SevenNet-0 (machine-learned potential) run on CaYPS [#123] (remark: without LO-TO splitting) finished: highest Γ-point phonon frequency = 259 1/cm
PBEsol run on LiAg₇ [#225] (remark: without LO-TO splitting) finished: highest Γ-point phonon frequency = 318 1/cm
PBE run on Tl₃NbSe₄ [#217], on the lattice of Tl3VSe4 (remark: without LO-TO splitting) finished: highest Γ-point phonon frequency = 306 1/cm
SevenNet-l3i5 (machine-learned potential) run on Pd2GeIn [C222] (remark: without LO-TO splitting) finished: highest Γ-point phonon frequency = 195 1/cm
MACE-MPA-0 (machine-learned potential) run on Al₂InGa₃N₃Sb₃ [#157] (remark: without LO-TO splitting) finished: highest Γ-point phonon frequency = 616 1/cm
r2SCAN run on RhAl₂ [#225], on the lattice of PtAl2 (remark: without LO-TO splitting) finished: highest Γ-point phonon frequency = 291 1/cm
rSCAN run on B1 tantalum(IV) carbide (remark: without LO-TO splitting) finished: highest Γ-point phonon frequency = 549 1/cm
PET-OMat-S (machine-learned potential) run on CaZn₉Co₂ [#191] (remark: doubtful: it relaxed to a cell whose proportions differ from the given one's by over 8%; without LO-TO splitting) finished: highest Γ-point phonon frequency = 288 1/cm
PET-OMat-S+D3(BJ) (machine-learned potential) run on ordered In₀.₅Ga₀.₅S [#156] (remark: without LO-TO splitting) finished: highest Γ-point phonon frequency = 330 1/cm
GFN1-xTB (tight binding) run on hcp copper, -1.2% biaxial strain in the (11-20) plane (remark: without LO-TO splitting) finished: highest Γ-point phonon frequency = 159 1/cm
GFN1-xTB (tight binding) run on titanium(III) nitride, +0.75% uniaxial strain along [110] (remark: without LO-TO splitting) finished: highest Γ-point phonon frequency = 294 1/cm
PET-OMat-S (machine-learned potential) run on RuCo2Ni2Si10 [R3m] (remark: without LO-TO splitting) finished: highest Γ-point phonon frequency = 379 1/cm